Calculated properties

Formula; Symmetry; System; Theory; Computed band gap [eV]
TiMn2Ga; Fm-3m; -1.2% biaxial strain in the (001) plane; PBEsol+DMFT; 0.00